| formula | symmetry | theory | result |
|---|---|---|---|
| CsGaCl₄ | P4/nbm | DFT-PBE | density ρ 1.89 g/cc; E_hull (compound itself excluded from the hull) 21 meV/atom; cohesion energy 3.07 eV/atom |
| RhTeI | P3m1 | rev-vdW-DF2 | density ρ 7.25 g/cc; E_hull (compound itself excluded from the hull) 25 meV/atom |